Calculated properties

Task: estimate the r²SCAN result for As on O's site in bixbyite In2O3 (Ia-3) (charge +3, As relaxed off the site, like an interstitial beside a vacancy).
Answer: closest As···O contact distance among O atoms adjacent to As or to its site before relaxation 1.83 angstrom, As–O stretching force constant for the nearest O among the neighbors of As and of its initial site 14.6 eV/Å², d(As–O) for the 2nd closest O neighboring As or its starting site 1.84 angstrom, k_stretch(As–O) for the 2nd nearest O neighbouring As or its starting site 13.7 eV/Å², closest As···In contact distance among In atoms adjacent to As or to its site before relaxation 2.55 angstrom and As–In stretching force constant for the nearest In among the neighbors of As and of its initial site 8.6 eV/Å²

Q: What does harmonic transition-state theory on r2SCAN+rVV10//rev-vdW-DF2 give for the reaction RhCp(CO)2* + H* → Rh(CO)2* + CpH* on Rh(111) (remark: the same calculation in rev-vdW-DF2 missed its lab check on barriers; a ligand is bound by another atom than usual; the path may rise further; only an estimate, as no saddle converged; the slab's lower magnetic state isn't used)?
A: The log10 of the reverse rate constant in s⁻¹ at 300 °C, per site at unit coverages is 7.8.